DFT results

Task: estimate the r2SCAN+rVV10 result for a neutral argon interstitial (Ar(i)) in monoclinic KCu2TaSe4 (Pm, no. 6) (relative to the pure elements, supercell of 32 atoms).
Answer: E_f 1.09 eV

Q: What does PET-OMAD-S (machine-learned potential) give for a neutral vacancy on the gallium sublattice (V(Ga)) in TlSe-type In0.5Ga0.5Se (I4/mcm, no. 140) (relative to the pure elements, supercell of 32 atoms)?
A: The E_f is 2.22 eV.

Q: What does HSE06 hybrid DFT give for a neutral Ge vacancy in SnGe2N4 (Fd-3m) (28-atom cell, from the pure elements) (remark: doubtful: it includes the strain energy of another functional's geometry)?
A: The E_f is 8.41 eV.

Task: estimate the HSE06+D3(BJ) result for a neutral vacancy on the tungsten sublattice (V(W)) (5-fold site) in triclinic Ta2W2S7Te (P1, no. 1) (relative to the pure elements, supercell of 24 atoms) (remark: doubtful: it includes the strain energy of another functional's geometry).
Answer: E_f 3.90 eV

Task: estimate the DFT (PBEsol) result for a neutral aluminum-on-ruthenium antisite (Al(Ru)) (next to 6 Al and 2 Ti) in tetragonal TiRu6Al5 (I4/mmm, no. 139) (relative to the pure elements, supercell of 24 atoms).
Answer: E_f 0.01 eV

Task: estimate the PET-MAD-S 1.6 (machine-learned potential) result for a neutral boron interstitial (B(i)) in tetragonal Rh8Pd (I4/mmm, no. 139) (27-atom host supercell, Rh-rich regime).
Answer: E_f -0.21 eV

Q: What does r2SCAN+SOC give for a neutral selenium-on-tellurium antisite (Se(Te)) (site 3 of 6) in monoclinic Mo4SSeTe6 (Cm, no. 8) (relative to the pure elements, supercell of 24 atoms) (remark: doubtful: it includes the strain energy of another functional's geometry)?
A: The E_f is -0.73 eV.

Task: estimate the r2SCAN+D3(BJ)-ATM+SOC result for a neutral Se vacancy (site 3 of 3) in Ca4MgSe5 (R-3m) (40-atom cell, from the pure elements) (remark: doubtful: it includes the strain energy of another functional's geometry).
Answer: E_f 5.03 eV

Task: estimate the DFT (PBEsol) result for a neutral O interstitial in ZrPd14Au (P4/mmm) (32-atom cell, from the pure elements).
Answer: E_f 0.38 eV

Task: estimate the r2SCAN-L result for the neutral tin self-interstitial (Sn(i)) in trigonal Zr6PdSn2 (P31m, no. 157) (relative to the pure elements, supercell of 27 atoms) (remark: doubtful: it includes the strain energy of another functional's geometry).
Answer: E_f 1.51 eV

Task: estimate the DFT-LDA result for a neutral Si vacancy in La2Ag2SiSn (P3m1) (24-atom cell, from the pure elements) (remark: doubtful: it includes the strain energy of another functional's geometry).
Answer: E_f 2.43 eV

Q: What does HSE06+D3(BJ) give for a neutral vacancy on the sulfur sublattice (v(S)) (site 3 of 3) in hexagonal MoVS3Te (P-6m2, no. 187) (relative to the pure elements, supercell of 36 atoms) (remark: doubtful: it includes the strain energy of another functional's geometry)?
A: The E_f is 2.04 eV.